First-principles data

We ran r2SCAN on EuV2Al20 (Fd-3m) and found that its Eu 5d partial density of states at the Fermi level per eV per Eu atom is 0.35, its Eu 4f partial density of states at the Fermi level per eV per Eu atom is 0.39, its V 3d partial density of states at the Fermi level per eV per V atom is 0.79 and its Al 3p partial density of states at the Fermi level per eV per Al atom is 0.17.

When Ir₂V₂Y (I4/mmm) is calculated with r2SCAN, the Y 4d partial density of states at the Fermi level per eV per Y atom is 0.57, the V 3d partial density of states at the Fermi level per eV per V atom is 0.61 and the Ir 5d partial density of states at the Fermi level per eV per Ir atom is 0.14.

We ran r²SCAN+rVV10 on PaNiBaSe₄ (P2₁/m) and found that its Ba 5d partial density of states at the Fermi level per eV per Ba atom is 0.023, its Ni 3d partial density of states at the Fermi level per eV per Ni atom is 0.51, its Pa 6d partial density of states at the Fermi level per eV per Pa atom is 0.054, its Pa 5f partial density of states at the Fermi level per eV per Pa atom is 0.65 and its Se 4p partial density of states at the Fermi level per eV per Se atom is 0.12.

When BaRhGe3 (I4mm) is calculated with r2SCAN, the Ba 5d partial density of states at the Fermi level per eV per Ba atom is 0.25, the Rh 4d partial density of states at the Fermi level per eV per Rh atom is 0.44, the Ge 4s partial density of states at the Fermi level per eV per Ge atom is 0.043 and the Ge 4p partial density of states at the Fermi level per eV per Ge atom is 0.28.

We ran r2SCAN on Au₃Ag₂La₄ (C2/m) and found that its La 5d partial density of states at the Fermi level per eV per La atom is 1.22, its La 4f partial density of states at the Fermi level per eV per La atom is 0.14, its Ag 4d partial density of states at the Fermi level per eV per Ag atom is 0.051 and its Au 5d partial density of states at the Fermi level per eV per Au atom is 0.067.

When SnLa₃Sb₂ (Immm) is calculated with r²SCAN+rVV10, the La 5d partial density of states at the Fermi level per eV per La atom is 0.40, the La 4f partial density of states at the Fermi level per eV per La atom is 0.085, the Sn 5s partial density of states at the Fermi level per eV per Sn atom is 0.006, the Sn 5p partial density of states at the Fermi level per eV per Sn atom is 1.32, the Sb 5s partial density of states at the Fermi level per eV per Sb atom is 0.004 and the Sb 5p partial density of states at the Fermi level per eV per Sb atom is 0.26.

We ran r2SCAN on CuPd₃Ca₂ (R3̄m) and found that its Ca 3d partial density of states at the Fermi level per eV per Ca atom is 0.28, its Pd 4d partial density of states at the Fermi level per eV per Pd atom is 0.17 and its Cu 3d partial density of states at the Fermi level per eV per Cu atom is 0.11.

We ran r²SCAN+rVV10 on Sn₃SbAs₂ (Fmm2) and found that its Sn 5s partial density of states at the Fermi level per eV per Sn atom is 0.11, its Sn 5p partial density of states at the Fermi level per eV per Sn atom is 0.20, its Sb 5s partial density of states at the Fermi level per eV per Sb atom is 0.034, its Sb 5p partial density of states at the Fermi level per eV per Sb atom is 0.23, its As 4s partial density of states at the Fermi level per eV per As atom is 0.025 and its As 4p partial density of states at the Fermi level per eV per As atom is 0.22.

When In₂Cu₅S₇ (C2) is calculated with r2SCAN, the Cu 3d partial density of states at the Fermi level per eV per Cu atom is 0.70, the In 5s partial density of states at the Fermi level per eV per In atom is 0.015, the In 5p partial density of states at the Fermi level per eV per In atom is 0.054 and the S 3p partial density of states at the Fermi level per eV per S atom is 0.60.

We ran r2SCAN on In₃Ag₂RhMg₃ (P6̄2m) and found that its Rh 4d partial density of states at the Fermi level per eV per Rh atom is 0.52, its Ag 4d partial density of states at the Fermi level per eV per Ag atom is 0.026, its In 5s partial density of states at the Fermi level per eV per In atom is 0.070 and its In 5p partial density of states at the Fermi level per eV per In atom is 0.36.

When Ga₃RhMg₂ (C2/c) is calculated with r2SCAN, the Rh 4d partial density of states at the Fermi level per eV per Rh atom is 0.21, the Ga 4s partial density of states at the Fermi level per eV per Ga atom is 0.048 and the Ga 4p partial density of states at the Fermi level per eV per Ga atom is 0.25.

We ran r2SCAN on Rh₄MgY₂Ge₃ (P4̄m2) and found that its Y 4d partial density of states at the Fermi level per eV per Y atom is 0.79, its Rh 4d partial density of states at the Fermi level per eV per Rh atom is 0.45, its Ge 4s partial density of states at the Fermi level per eV per Ge atom is 0.056 and its Ge 4p partial density of states at the Fermi level per eV per Ge atom is 0.46.